Simulation summary

Crystal, Symmetry, Method, Result
YPd4Zn3, R-3m, DFT (r2SCAN), interband ε2 (3 eV) 8.8; interband ε2 (5 eV) 5.5
Sn₂AlSc₂, "Immm, No. 71", DFT (r2SCAN), interband ε2 (3 eV) 15; interband ε2 (5 eV) 11
IrPtSe₄, "P2/m, No. 10", r2SCAN+rVV10, interband ε2 (0.5 eV) 17; interband ε2 (0.75 eV) 21; interband ε2 (1 eV) 29; interband ε2 (1.25 eV) 20; interband ε2 (1.5 eV) 15; interband ε2 (2 eV) 16
Hf₂Sc₃YN₆, "C2/m, No. 12", DFT (r2SCAN), interband ε2 (3 eV) 1.9; interband ε2 (5 eV) 5.2
PtPd₂Ir, "P4mm, No. 99", DFT (r2SCAN), interband ε2 (0.5 eV) 187; interband ε2 (0.75 eV) 114; interband ε2 (1 eV) 76; interband ε2 (1.25 eV) 49; interband ε2 (1.5 eV) 36; interband ε2 (2 eV) 24
MoSc₂, "P4/nmm, No. 129", DFT (r2SCAN), interband ε2 (3 eV) 14; interband ε2 (5 eV) 7.8
Ca2Ni4AsP3, P-4m2, DFT (r2SCAN), interband ε2 (0.5 eV) 57; interband ε2 (0.75 eV) 46; interband ε2 (1 eV) 32; interband ε2 (1.25 eV) 22; interband ε2 (1.5 eV) 15; interband ε2 (2 eV) 9.8
InRhPr, "P6̄2m, No. 189", DFT (r2SCAN), interband ε2 (0.5 eV) 96; interband ε2 (0.75 eV) 57; interband ε2 (1 eV) 32; interband ε2 (1.25 eV) 27; interband ε2 (1.5 eV) 19; interband ε2 (2 eV) 17